Calculated properties

Within HSE06, ordered FrNa₃Te₁.₅Se₀.₅ [No. 42] is found to have a calculated min. direct gap of 2.282 eV.